DFT results

## MoSTe [P6_3mc]
r²SCAN+D3(BJ) results
shear modulus (Hill average): 38.96 GPa
Young's modulus (Hill average): 94.17 GPa
elastic constant C11: 177.3 GPa
elastic constant C12: 41.83 GPa
elastic constant C13: 13.53 GPa

## Ge8H24N6NiO4 [P-1]
rVV10 results
shear modulus (Hill average): 4.65 GPa
Young's modulus (Hill average): 12.19 GPa
largest spin moment on one atom: 1.467 μB
Poisson's ratio (Hill average): 0.311

## HfMoSe3Te [P3m1]
rVV10 results
shear modulus (Hill average): 25.26 GPa
Young's modulus (Hill average): 61.93 GPa
elastic constant C11: 106.2 GPa
elastic constant C12: 18.13 GPa
elastic constant C13: 16.57 GPa
elastic constant C33: 47.46 GPa

## ordered Cs0.5Rb0.5HgSb0.5P0.5 [P-3m1]
AM05 results
shear modulus (Hill average): 16.40 GPa
Young's modulus (Hill average): 41.09 GPa
elastic constant C11: 71.49 GPa
elastic constant C12: 29.53 GPa
elastic constant C13: 11.09 GPa
elastic constant C33: 31.63 GPa

## ordered AlAs0.8Sb0.2 [I-4]
DFT-PBEsol results
shear modulus (Hill average): 36.79 GPa
Young's modulus (Hill average): 93.51 GPa
elastic constant C11: 109.5 GPa
elastic constant C12: 43.12 GPa
elastic constant C13: 51.30 GPa

## WIr2Co [I4/mmm]
MACE-MPA-0 (machine-learned potential) results
shear modulus (Hill average): 180.9 GPa
Young's modulus (Hill average): 457.5 GPa
energy relative to the Amm2 structure: 29.99 meV/atom
Poisson's ratio (Hill average): 0.264
longitudinal speed of sound in a polycrystal: 5.506 km/s
transverse speed of sound in a polycrystal: 3.116 km/s

## NiCuAl4 [C2/m]
MACE-MPA-0 (machine-learned potential) results
shear modulus (Hill average): 31.08 GPa
Young's modulus (Hill average): 85.49 GPa
Poisson's ratio (Hill average): 0.375
longitudinal speed of sound in a polycrystal: 5.833 km/s
transverse speed of sound in a polycrystal: 2.605 km/s
elastic Debye temperature: 363.8 K

## ordered MgSe0.8Te0.2 [R3m]
PET-MAD-S 1.6 (machine-learned potential) results
shear modulus (Hill average): 16.61 GPa
Young's modulus (Hill average): 44.32 GPa
elastic constant C11: 71.50 GPa
elastic constant C12: 32.84 GPa
elastic constant C13: 29.08 GPa
elastic constant C33: 76.00 GPa

## Rb2Sb2OSe3 [P1]
DFT (r2SCAN) results
shear modulus (Hill average): 5.76 GPa
Young's modulus (Hill average): 14.97 GPa
Poisson's ratio (Hill average): 0.298
longitudinal speed of sound in a polycrystal: 2.227 km/s
transverse speed of sound in a polycrystal: 1.194 km/s

## WFeCo6 [P4/mmm]
DFT-PBEsol results
remark: not the ground state
shear modulus (Hill average): 156.8 GPa
Young's modulus (Hill average): 396.1 GPa
highest zone-centre vibration of the computed cell: 305.6 cm⁻¹
largest spin moment on one atom: 2.612 μB
Poisson's ratio (Hill average): 0.263
longitudinal speed of sound in a polycrystal: 6.517 km/s

## AgGe2As3 [Cc]
PET-OMat-S (machine-learned potential) results
shear modulus (Hill average): 21.01 GPa
Young's modulus (Hill average): 55.73 GPa
Poisson's ratio (Hill average): 0.326
longitudinal speed of sound in a polycrystal: 3.922 km/s
transverse speed of sound in a polycrystal: 1.991 km/s
elastic Debye temperature: 227.4 K

## SiSe2 [P-3m1]
PET-OMat-S+D3(BJ) (machine-learned potential) results
shear modulus (Hill average): 27.61 GPa
Young's modulus (Hill average): 70.40 GPa
elastic constant C11: 141.6 GPa
elastic constant C12: 38.02 GPa
elastic constant C13: 22.34 GPa
elastic constant C33: 62.38 GPa

## SrSc2HfO6 [R-3]
MACE-MPA-0+D3(BJ) (machine-learned potential) results
shear modulus (Hill average): 68.71 GPa
Young's modulus (Hill average): 175.4 GPa
elastic constant C11: 251.6 GPa
elastic constant C12: 100.3 GPa
elastic constant C13: 62.76 GPa
elastic constant C33: 226.7 GPa

## CuTlSe2 [P-4m2]
BEEF-vdW results
shear modulus (Hill average): 15.39 GPa
Young's modulus (Hill average): 41.06 GPa
elastic constant C11: 66.29 GPa
elastic constant C12: 22.96 GPa
elastic constant C13: 35.05 GPa
elastic constant C33: 52.01 GPa

## Cs2FeSe2 [Ibam]
PET-OMat-S (machine-learned potential) results
shear modulus (Hill average): 7.54 GPa
Young's modulus (Hill average): 19.37 GPa
Poisson's ratio (Hill average): 0.285
longitudinal speed of sound in a polycrystal: 2.404 km/s
transverse speed of sound in a polycrystal: 1.319 km/s
elastic Debye temperature: 131.7 K

## ordered BeSn0.5Ge0.5P0.5As1.5 [P1]
PET-OMat-S (machine-learned potential) results
shear modulus (Hill average): 44.99 GPa
Young's modulus (Hill average): 109.8 GPa
Poisson's ratio (Hill average): 0.221
longitudinal speed of sound in a polycrystal: 5.208 km/s
transverse speed of sound in a polycrystal: 3.118 km/s
elastic Debye temperature: 373.1 K

## ordered Cs0.5K0.5TlSe2 [I4]
PET-MAD-S 1.6+D3(BJ) (machine-learned potential) results
shear modulus (Hill average): 12.02 GPa
Young's modulus (Hill average): 30.51 GPa
highest zone-centre vibration of the computed cell: 196.3 cm⁻¹
energy relative to the I422 order with 100% unlike pairs: -3.438 meV/atom
Poisson's ratio (Hill average): 0.270
longitudinal speed of sound in a polycrystal: 2.534 km/s

## Gd6UO12 [R-3]
MACE-MPA-0 (machine-learned potential) results
shear modulus (Hill average): 53.33 GPa
Young's modulus (Hill average): 141.2 GPa
elastic constant C11: 208.9 GPa
elastic constant C12: 113.9 GPa
elastic constant C13: 85.40 GPa
elastic constant C33: 214.9 GPa

## CaPtP6 [C2/m]
PET-OMat-S (machine-learned potential) results
shear modulus (Hill average): 21.90 GPa
Young's modulus (Hill average): 56.14 GPa
Poisson's ratio (Hill average): 0.281
longitudinal speed of sound in a polycrystal: 4.198 km/s
transverse speed of sound in a polycrystal: 2.315 km/s
elastic Debye temperature: 276.7 K

## LaHgGa2Al4 [P4/mmm]
MACE-MPA-0 (machine-learned potential) results
remark: doubtful: it relaxed to a cell whose proportions differ from the given one's by over 8%
shear modulus (Hill average): 26.13 GPa
Young's modulus (Hill average): 69.93 GPa
elastic constant C11: 104.4 GPa
elastic constant C12: 39.96 GPa
elastic constant C13: 66.51 GPa
elastic constant C33: 97.71 GPa

## ordered CdS0.5Se0.25Te0.25 [P3m1]
DFT (LDA) results
shear modulus (Hill average): 15.60 GPa
Young's modulus (Hill average): 42.80 GPa
elastic constant C11: 77.22 GPa
elastic constant C12: 47.27 GPa
elastic constant C13: 40.60 GPa
elastic constant C33: 89.90 GPa

## Ag2CdSnSTe3 [Cc]
PET-OMat-S (machine-learned potential) results
shear modulus (Hill average): 12.70 GPa
Young's modulus (Hill average): 34.23 GPa
highest zone-centre vibration of the computed cell: 272.8 cm⁻¹
energy relative to the Cm order with 67% unlike pairs: 1.412 meV/atom
Poisson's ratio (Hill average): 0.348
longitudinal speed of sound in a polycrystal: 3.131 km/s

## C10H4Cl2N4Se4 [P21/c]
PET-OMat-S+D3(BJ) (machine-learned potential) results
remark: doubtful: it relaxed to a cell whose proportions differ from the given one's by over 8%
shear modulus (Hill average): 9.71 GPa
Young's modulus (Hill average): 23.71 GPa
Poisson's ratio (Hill average): 0.221

## Zr2ZnAl [Pmmm]
MACE-MPA-0 (machine-learned potential) results
shear modulus (Hill average): 50.21 GPa
Young's modulus (Hill average): 129.2 GPa
Poisson's ratio (Hill average): 0.286
longitudinal speed of sound in a polycrystal: 5.275 km/s
transverse speed of sound in a polycrystal: 2.885 km/s
elastic Debye temperature: 359.5 K

## Ba3Tb2O5Cl2 [I4/mmm]
SevenNet-l3i5 (machine-learned potential) results
shear modulus (Hill average): 29.15 GPa
Young's modulus (Hill average): 75.59 GPa
elastic constant C11: 122.7 GPa
elastic constant C12: 65.70 GPa
elastic constant C13: 31.45 GPa
elastic constant C33: 80.92 GPa

## NaCl-type SrO
optPBE-vdW results
shear modulus (Hill average): 57.32 GPa
Young's modulus (Hill average): 141.1 GPa
elastic constant C11: 172.6 GPa
elastic constant C12: 44.98 GPa
elastic constant C44: 53.37 GPa
observed: shear modulus = 58.7 GPa, Young's modulus = 142.3 GPa (300 K, Hill average of single-crystal elastic constants), C11 = 175.47 GPa (rock salt, 298 K), C12 = 45 GPa, C44 = 59 GPa (rock salt, single crystal)

## In2BiAs [P-4m2], on the lattice of In2BiSb
DFT-PBEsol results
shear modulus (Hill average): 16.86 GPa
Young's modulus (Hill average): 41.65 GPa
elastic constant C11: 50.88 GPa
elastic constant C12: 9.67 GPa
elastic constant C13: 18.00 GPa
elastic constant C33: 42.53 GPa

## CdGeI4 [C2/m]
BEEF-vdW results
shear modulus (Hill average): 5.49 GPa
Young's modulus (Hill average): 14.18 GPa
Poisson's ratio (Hill average): 0.292

## AgCu4NiSn2 [Pmm2]
MACE-MPA-0 (machine-learned potential) results
shear modulus (Hill average): 31.77 GPa
Young's modulus (Hill average): 86.20 GPa
Poisson's ratio (Hill average): 0.356
longitudinal speed of sound in a polycrystal: 3.954 km/s
transverse speed of sound in a polycrystal: 1.867 km/s
elastic Debye temperature: 253.7 K

## Mg5HgS4Se2 [P3m1]
SevenNet-0 (machine-learned potential) results
shear modulus (Hill average): 15.54 GPa
Young's modulus (Hill average): 42.06 GPa
elastic constant C11: 71.60 GPa
elastic constant C12: 40.22 GPa
elastic constant C13: 34.15 GPa
elastic constant C33: 69.32 GPa

## InB3P4 [P-4m2]
MACE-MPA-0 (machine-learned potential) results
shear modulus (Hill average): 41.51 GPa
Young's modulus (Hill average): 110.3 GPa
elastic constant C11: 188.0 GPa
elastic constant C12: 36.27 GPa
elastic constant C13: 87.96 GPa
elastic constant C33: 174.8 GPa

## Ru4ZnGa5 [P4/mmm]
DFT (r2SCAN) results
remark: doubtful
shear modulus (Hill average): 78.25 GPa
Young's modulus (Hill average): 205.5 GPa
elastic constant C44: 72.44 GPa
Poisson's ratio (Hill average): 0.313
longitudinal speed of sound in a polycrystal: 5.395 km/s
transverse speed of sound in a polycrystal: 2.813 km/s